DFT results

| Compound | Symmetry | Theory | Mixing energy relative to FeSbSe and FeSbS in the P21/c structure [meV/atom] |
|---|---|---|---|
| Fe2Sb2SeS | P-1, triclinic | DFT (PBEsol) | 9.646 |